First-principles data

ordered Mg₀.₅Zn₀.₅Se (space group No. 115), applied [100]–[001] shear of +0.75% / DD-r2SCANH / calculated smallest valence-to-conduction band gap at the same k-point 3.407 eV
ordered Zn₀.₄Cd₀.₆S₀.₂Se₀.₈ (space group No. 44), -0.75% biaxial strain parallel to (001) / HSE06 / calculated smallest valence-to-conduction band gap at the same k-point 1.826 eV / strain energy 0.539 meV per atom / avg. in-plane stress (+ = tension) -0.448 GPa